crystal & case & theory & remark & ⁶⁷Zn NMR quadrupolar coupling parameter C_Q [MHz] & quadrupole asymmetry parameter η \\
\hline
In-Ga-Zn oxide (amorphous, 1:1:2 metal atomic ratio) & Zn atom (bonded to 5 O; to 4 O without the defect; 2.65 Å from the defect) at interstitial H (charge +1; as a hydroxyl; nearest metals Zn at 2.5 Å, Zn at 2.6 Å, In at 2.7 Å, In at 2.8 Å and Ga at 2.9 Å) & r²SCAN & such values missed their lab check; a learned potential made the glass; includes a lasting rearrangement of the glass & -30.8 & 0.58 \\